Computed values

Calculations on CaBi2O4 [C2/m] with DFT-r2SCAN yield a V/N of 17 Å3/atom.

With DFT-r2SCAN, we obtain for Co4N [Pm-3m] (-3% biaxial strain in the (111) plane) a V/N of 10 Å3/atom.

With DFT (LDA), we obtain for Pd3In [#221] (+2% uniaxial strain along [001]) a V/N of 15 Å3/atom.

With PET-MAD-S 1.6+D3(BJ) (machine-learned potential), we obtain for InGaI6 [#5] a V/N of 37 Å3/atom.

Calculations on LiTl4F5 [#87] with DFT-PBEsol yield a V/N of 18 Å3/atom.

With DFT-PBEsol, we obtain for Ga3AlPAs3 [#25] (-1.5% uniaxial strain along [010]) a V/N of 22 Å3/atom.

Calculations on Ca3BeN2O [#123] with DFT-PBEsol yield a V/N of 14 Å3/atom.

Calculations on PtPdCd [#12] with DFT-r2SCAN yield a V/N of 16 Å3/atom.